DFT results

According to r2SCAN + SOC, hexagonal lithium phosphide (space group No. 194) (remark: The undoped crystal's own electrons and holes change the coefficient by 10 μV/K or more up to 10¹⁸ per cm³ at 900 K, and the second set's often at heavier doping and lower temperature too. Those values hang on the gap, and on giving electrons and holes the same relaxation time. r2SCAN usually makes a gap too narrow. HSE06 gives these bands a gap of 1.28 eV) has an intrinsic carrier concentration at 600 K of 1.7e+15 cm^-3 and an intrinsic carrier concentration at 900 K of 1.1e+17 cm^-3. According to r2SCAN + SOC, trigonal Li3NdSb2 (space group No. 164) (remark: The undoped crystal's own electrons and holes change the coefficient by 10 μV/K or more up to 10¹⁹ per cm³ at 300 K, up to 10²⁰ at 600 K and up to 10²⁰ at 900 K, and the second set's often at heavier doping and lower temperature too. Those values, of which some even have their sign reversed, hang on the overlap, and on giving electrons and holes the same relaxation time. r2SCAN can close a real gap. In the DFT code and without spin-orbit coupling, HSE06 gives these bands a gap of 0.07 eV) has an intrinsic carrier concentration at 300 K of 3.4e+19 cm^-3, an intrinsic carrier concentration at 600 K of 5.5e+19 cm^-3 and an intrinsic carrier concentration at 900 K of 8.7e+19 cm^-3. According to r2SCAN + SOC, orthorhombic BaCuS2SeY (space group No. 63) has an intrinsic carrier concentration at 900 K of 2.8e+16 cm^-3. At the r2SCAN + SOC level, orthorhombic Cu2SnTe3 (space group No. 44) (remark: The undoped crystal's own electrons and holes change the coefficient by 10 μV/K or more up to 10²⁰ per cm³ at 300 K, up to 10²⁰ at 600 K and up to 10²¹ at 900 K, and the second set's often at heavier doping and lower temperature too. Those values, of which some even have their sign reversed, hang on the overlap, and on giving electrons and holes the same relaxation time. r2SCAN can close a real gap. HSE06 gives these bands no gap) shows an intrinsic carrier concentration at 300 K of 1.1e+20 cm^-3, an intrinsic carrier concentration at 600 K of 1.4e+20 cm^-3 and an intrinsic carrier concentration at 900 K of 1.9e+20 cm^-3. At the HSE06 level, hexagonal CuDySn (space group No. 194) shows an intrinsic carrier concentration at 300 K of 1.3e+21 cm^-3, an intrinsic carrier concentration at 600 K of 1.3e+21 cm^-3 and an intrinsic carrier concentration at 900 K of 1.4e+21 cm^-3. At the r2SCAN + SOC level, tetragonal BiCo2GaNb2 (space group No. 122) (remark: The undoped crystal's own electrons and holes change the coefficient by 10 μV/K or more up to 10¹⁹ per cm³ at 900 K, and the second set's often at heavier doping and lower temperature too. Those values hang on the gap, and on giving electrons and holes the same relaxation time. HSE06 gives these bands a gap of 1.25 eV) shows an intrinsic carrier concentration at 600 K of 1.2e+16 cm^-3 and an intrinsic carrier concentration at 900 K of 1e+18 cm^-3. At the HSE06 + SOC level, trigonal As4Se7Sn (space group No. 164) shows an intrinsic carrier concentration at 300 K of 5.1e+15 cm^-3, an intrinsic carrier concentration at 600 K of 7.7e+17 cm^-3 and an intrinsic carrier concentration at 900 K of 5.7e+18 cm^-3. At the r2SCAN + SOC level, trigonal As2O6Tl (space group No. 162) shows an intrinsic carrier concentration at 900 K of 1e+16 cm^-3. According to HSE06 + SOC, alpha-tin (space group No. 227) has an intrinsic carrier concentration at 300 K of 1.9e+18 cm^-3, an intrinsic carrier concentration at 600 K of 9.2e+18 cm^-3 and an intrinsic carrier concentration at 900 K of 2.1e+19 cm^-3. According to HSE06 + SOC, orthorhombic Ba2Se3Te (space group No. 71) has an intrinsic carrier concentration at 300 K of 8.2e+20 cm^-3, an intrinsic carrier concentration at 600 K of 8.2e+20 cm^-3 and an intrinsic carrier concentration at 900 K of 8.3e+20 cm^-3. According to r2SCAN + SOC, rhombohedral HgSSeZn (space group No. 160) (remark: The undoped crystal's own electrons and holes change the coefficient by 10 μV/K or more up to 10¹⁸ per cm³ at 600 K and up to 10¹⁹ at 900 K, and the second set's often at heavier doping and lower temperature too. Those values hang on the gap, and on giving electrons and holes the same relaxation time. r2SCAN usually makes a gap too narrow. HSE06 gives these bands a gap of 1.18 eV) has an intrinsic carrier concentration at 600 K of 3.5e+16 cm^-3 and an intrinsic carrier concentration at 900 K of 5.3e+17 cm^-3. According to r2SCAN + SOC, monoclinic As2Ba2Ge (space group No. 14) (remark: The undoped crystal's own electrons and holes change the coefficient by 10 μV/K or more up to 10¹⁸ per cm³ at 600 K and up to 10¹⁹ at 900 K, and the second set's often at heavier doping and lower temperature too. Those values, of which some even have their sign reversed, hang on the gap, and on giving electrons and holes the same relaxation time. r2SCAN usually makes a gap too narrow. HSE06 gives these bands a gap of 0.91 eV) has an intrinsic carrier concentration at 600 K of 1.7e+17 cm^-3 and an intrinsic carrier concentration at 900 K of 3.1e+18 cm^-3. At the r2SCAN + SOC level, triclinic BaBi4O12Sr3 (space group No. 1) (remark: The undoped crystal's own electrons and holes change the coefficient by 10 μV/K or more up to 10¹⁸ per cm³ at 600 K and up to 10¹⁹ at 900 K, and the second set's often at heavier doping and lower temperature too. Those values, of which some even have their sign reversed, hang on the gap, and on giving electrons and holes the same relaxation time. r2SCAN usually makes a gap too narrow. HSE06 gives these bands a gap of 0.96 eV) shows an intrinsic carrier concentration at 300 K of 7.5e+14 cm^-3, an intrinsic carrier concentration at 600 K of 4.2e+17 cm^-3 and an intrinsic carrier concentration at 900 K of 4.8e+18 cm^-3. According to r2SCAN + SOC, tetragonal Pt3Sb (space group No. 139) (remark: The undoped crystal's own electrons and holes change the coefficient by 10 μV/K or more up to 10²¹ per cm³ at 300 K, up to 10²¹ at 600 K and up to 10²¹ at 900 K, and the second set's often at heavier doping and lower temperature too. Those values, of which some even have their sign reversed, hang on the overlap, and on giving electrons and holes the same relaxation time. HSE06 gives these bands no gap) has an intrinsic carrier concentration at 300 K of 9.5e+20 cm^-3, an intrinsic carrier concentration at 600 K of 9.9e+20 cm^-3 and an intrinsic carrier concentration at 900 K of 1.1e+21 cm^-3. At the r2SCAN + SOC level, orthorhombic O11Zr6 (space group No. 25) (remark: The undoped crystal's own electrons and holes change the coefficient by 10 μV/K or more up to 10¹⁸ per cm³ at 600 K and up to 10¹⁹ at 900 K, and the second set's often at heavier doping and lower temperature too. Those values hang on the gap, and on giving electrons and holes the same relaxation time. r2SCAN usually makes a gap too narrow. HSE06 gives these bands a gap of 1.15 eV) shows an intrinsic carrier concentration at 600 K of 3.6e+17 cm^-3 and an intrinsic carrier concentration at 900 K of 5.3e+18 cm^-3. At the HSE06 + SOC level, rhombohedral Sb2Se2Te (space group No. 166) shows an intrinsic carrier concentration at 300 K of 2.2e+14 cm^-3, an intrinsic carrier concentration at 600 K of 1.7e+17 cm^-3 and an intrinsic carrier concentration at 900 K of 2.6e+18 cm^-3. According to r2SCAN + SOC, orthorhombic germanium diselenide (space group No. 72) (remark: The undoped crystal's own electrons and holes change the coefficient by 10 μV/K or more up to 10¹⁸ per cm³ at 900 K, and the second set's often at heavier doping and lower temperature too. Those values hang on the gap, and on giving electrons and holes the same relaxation time. r2SCAN usually makes a gap too narrow. HSE06 gives these bands a gap of 1.71 eV) has an intrinsic carrier concentration at 600 K of 1.2e+15 cm^-3 and an intrinsic carrier concentration at 900 K of 1e+17 cm^-3. At the r2SCAN + SOC level, hexagonal BaPbZn (space group No. 194) (remark: The undoped crystal's own electrons and holes change the coefficient by 10 μV/K or more up to 10²⁰ per cm³ at 300 K, up to 10²⁰ at 600 K and up to 10²¹ at 900 K, and the second set's often at heavier doping and lower temperature too. Those values, of which some even have their sign reversed, hang on the overlap, and on giving electrons and holes the same relaxation time. r2SCAN can close a real gap. HSE06 gives these bands no gap) shows an intrinsic carrier concentration at 300 K of 2.3e+20 cm^-3, an intrinsic carrier concentration at 600 K of 2.7e+20 cm^-3 and an intrinsic carrier concentration at 900 K of 3.4e+20 cm^-3. According to r2SCAN + SOC, rhombohedral As2CaGa2 (space group No. 166) (remark: The undoped crystal's own electrons and holes change the coefficient by 10 μV/K or more up to 10¹⁹ per cm³ at 600 K and up to 10¹⁹ at 900 K, and the second set's often at heavier doping and lower temperature too. Those values hang on the gap, and on giving electrons and holes the same relaxation time. r2SCAN usually makes a gap too narrow. HSE06 gives these bands a gap of 0.38 eV) has an intrinsic carrier concentration at 300 K of 1.3e+17 cm^-3, an intrinsic carrier concentration at 600 K of 2.2e+18 cm^-3 and an intrinsic carrier concentration at 900 K of 8.2e+18 cm^-3. At the HSE06 + SOC level, triclinic InSe3 (space group No. 1) shows an intrinsic carrier concentration at 900 K of 2.1e+16 cm^-3. At the r2SCAN + SOC level, tetragonal Ag2CaSiTe4 (space group No. 121) shows an intrinsic carrier concentration at 900 K of 1.7e+16 cm^-3. At the r2SCAN + SOC level, orthorhombic Ca3N3V (space group No. 63) (remark: The undoped crystal's own electrons and holes change the coefficient by 10 μV/K or more up to 10¹⁹ per cm³ at 900 K, and the second set's often at heavier doping and lower temperature too. Those values hang on the gap, and on giving electrons and holes the same relaxation time. r2SCAN usually makes a gap too narrow. HSE06 gives these bands a gap of 1.89 eV) shows an intrinsic carrier concentration at 600 K of 1.9e+16 cm^-3 and an intrinsic carrier concentration at 900 K of 1.1e+18 cm^-3. At the r2SCAN + SOC level, orthorhombic B4DyMo (space group No. 55) (remark: The undoped crystal's own electrons and holes change the coefficient by 10 μV/K or more up to 10¹⁸ per cm³ at 300 K, up to 10¹⁹ at 600 K and up to 10²⁰ at 900 K, and the second set's often at heavier doping and lower temperature too. Those values, of which some even have their sign reversed, hang on the gap, and on giving electrons and holes the same relaxation time. r2SCAN usually makes a gap too narrow. In the DFT code and without spin-orbit coupling, HSE06 gives these bands a gap of 0.49 eV) shows an intrinsic carrier concentration at 300 K of 1.5e+17 cm^-3, an intrinsic carrier concentration at 600 K of 1e+19 cm^-3 and an intrinsic carrier concentration at 900 K of 5.6e+19 cm^-3. At the r2SCAN + SOC level, tetragonal FSSm (space group No. 129) shows an intrinsic carrier concentration at 900 K of 4.1e+15 cm^-3. According to HSE06 + SOC, Ag2HgSnTe2Se2 (space group Fmm2) has an intrinsic carrier concentration at 300 K of 1.7e+17 cm^-3, an intrinsic carrier concentration at 600 K of 1.7e+18 cm^-3 and an intrinsic carrier concentration at 900 K of 6.1e+18 cm^-3. At the r2SCAN + SOC level, monoclinic As4HfPd4Zr2 (space group No. 6) (remark: The undoped crystal's own electrons and holes change the coefficient by 10 μV/K or more up to 10²⁰ per cm³ at 300 K, up to 10²¹ at 600 K and up to 10²¹ at 900 K, and the second set's often at heavier doping and lower temperature too. Those values, of which some even have their sign reversed, hang on the overlap, and on giving electrons and holes the same relaxation time. r2SCAN can close a real gap. HSE06 gives these bands no gap) shows an intrinsic carrier concentration at 300 K of 2.3e+20 cm^-3, an intrinsic carrier concentration at 600 K of 2.9e+20 cm^-3 and an intrinsic carrier concentration at 900 K of 4.1e+20 cm^-3. According to HSE06 + SOC, BeSiAsP (space group Cc) has an intrinsic carrier concentration at 900 K of 2.9e+15 cm^-3. According to HSE06 + SOC, tetragonal Ba3N2OZn (space group No. 123) has an intrinsic carrier concentration at 600 K of 8.2e+14 cm^-3 and an intrinsic carrier concentration at 900 K of 8.9e+16 cm^-3. According to HSE06 + SOC, Cu2In2Te3S (space group C2) has an intrinsic carrier concentration at 600 K of 2.7e+15 cm^-3 and an intrinsic carrier concentration at 900 K of 9.4e+16 cm^-3. According to r2SCAN + SOC, perovskite strontium tantalum oxynitride (remark: The undoped crystal's own electrons and holes change the coefficient by 10 μV/K or more up to 10¹⁸ per cm³ at 900 K, and the second set's often at heavier doping and lower temperature too. Those values hang on the gap, and on giving electrons and holes the same relaxation time. r2SCAN usually makes a gap too narrow. HSE06 gives these bands a gap of 1.94 eV) has an intrinsic carrier concentration at 600 K of 1.3e+15 cm^-3 and an intrinsic carrier concentration at 900 K of 1.1e+17 cm^-3. At the r2SCAN + SOC level, CsCl-type TlI (space group Pm-3m) (remark: The undoped crystal's own electrons and holes change the coefficient by 10 μV/K or more up to 10¹⁸ per cm³ at 900 K, and the second set's often at heavier doping and lower temperature too. Those values hang on the gap, and on giving electrons and holes the same relaxation time. r2SCAN usually makes a gap too narrow. HSE06 gives these bands a gap of 1.26 eV) shows an intrinsic carrier concentration at 600 K of 3.1e+15 cm^-3 and an intrinsic carrier concentration at 900 K of 1.8e+17 cm^-3. According to r2SCAN + SOC, hexagonal sodium bismuthide (space group No. 194) (remark: The undoped crystal's own electrons and holes change the coefficient by 10 μV/K or more up to 10¹⁹ per cm³ at 300 K, up to 10²⁰ at 600 K and up to 10²⁰ at 900 K, and the second set's often at heavier doping and lower temperature too. Those values, of which some even have their sign reversed, hang on the gap, and on giving electrons and holes the same relaxation time. r2SCAN can close a real gap. HSE06 gives these bands a gap of 0.02 eV) has an intrinsic carrier concentration at 300 K of 1.3e+18 cm^-3, an intrinsic carrier concentration at 600 K of 5.1e+18 cm^-3 and an intrinsic carrier concentration at 900 K of 1.2e+19 cm^-3.